Simulation summary

| Crystal | Case | Theory | Electron affinity χ [eV] | measured |
|---|---|---|---|---|
| Na3As-type rubidium antimonide | (0001) surface, 16.7 Å slab | PW91 | 0.80 | Rb3Sb (cubic): electron affinity = 1.2 eV (p-type) |